Simulation summary

r2SCAN+rVV10 run on Fm-3m LaS(100) on F-43m CdS(100) (remark: this method failed a lab check: work of separation) finished: work of separation = 1.51 J/m²
HSE06 with spin–orbit coupling run on ZnO/Zn0.8125Mg0.1875O heterostructure grown on ZnO(0001) finished: electron barrier from the first layer into the second = 0.244 eV, theoretical first layer's gap = 2.472 eV, theoretical second layer's gap = 2.857 eV
r2SCAN with HSE06 band edges run on a-HfO2/Ba3In interface (remark: a learned potential made the glass; doubtful) finished: hole barrier = 4.714 eV
r2SCAN+rVV10 run on Pb(001)/MnP-type PtSi(011) finished: work of separation = 1.30 J/m², work of adhesion (at most twice the metal's surface energy) = 0.93 J/m², contact angle = 0 degrees, spacing = 2.21 Å
a dielectric-dependent hybrid with spin–orbit coupling run on β-Al0.5In0.5GaO3/β-Al0.5In0.25Ga1.25O3 on β-Al0.25In0.25Ga1.5O3(010) finished: electron barrier from the first layer into the second = 0.296 eV, theoretical first layer's gap = 4.694 eV, theoretical second layer's gap = 5.107 eV
r2SCAN+rVV10 run on Pa-3 RuS2(100) covered by F-43m InP(100) finished: work of separation = 1.38 J/m², shortest distance across = 2.58 Å, interface dipole = -0.50 eV
r²SCAN run on BeTe(001) covered by Cu2Sb finished: interface energy = 0.64 J/m²
r2SCAN+rVV10 run on Fd-3m Gd2Sn2O7(110) covered by R-3c LaCuO3(11-20) (remark: this method failed a lab check: work of separation) finished: work of separation = 1.04 J/m²
r2SCAN+rVV10 with HSE06 band edges run on P-3m1 PtS2(0001) on Fd-3m ZnAl2S4(111) finished: valence offset (film less substrate) = -0.02 eV, conduction offset (film less substrate) = -2.24 eV
r2SCAN+rVV10 with HSE06 band edges run on P6_3/mmc PtSn(10-10) contact on Cmcm KCuO2(110) (remark: this method failed a lab check: a barrier's change between two metals on one substrate) finished: electron barrier = 0.55 eV, hole barrier = 2.39 eV
r2SCAN+rVV10 run on Fm-3m Al(100) on P-4m2 InGaAs2(112) [zincblende (110)] finished: shortest distance across = 2.48 Å, interface dipole = -0.03 eV
r2SCAN+rVV10 run on Ni(111)/zircon-type HfSiO4(100) finished: spacing = 1.86 Å
HSE06 with spin–orbit coupling run on Cd0.0625Mg0.9375S0.1875Se0.8125/Cd0.5Hg0.5S heterostructure grown on InP(001) finished: electron barrier from the first layer into the second = -1.687 eV, hole barrier from the first layer into the second = -0.585 eV, theoretical first layer's gap = 3.432 eV, theoretical second layer's gap = 1.161 eV
r2SCAN+rVV10 run on Im-3m Ta(100) on I4/mmm Ba2HfS4(001) (remark: this method failed a lab check: work of separation) finished: work of separation = 1.34 J/m²
r2SCAN+rVV10 with HSE06 band edges run on C2/c BiVO4(11-1) with a Pnma BaCO3(001) overlayer finished: valence offset (film less substrate) = -0.46 eV, conduction offset (film less substrate) = 2.67 eV
r2SCAN+rVV10 run on P4_2/nmc ZrO2(001) covered by Pm-3m VRh3(100) (remark: this method failed a lab check: work of separation) finished: work of separation = 2.79 J/m²